Calculated properties

Formula, Space group, Case, Theory, Surface formation energy [J m⁻²]
orthorhombic SrSnO3, Pnma, (110) surface, r2SCAN, 1.3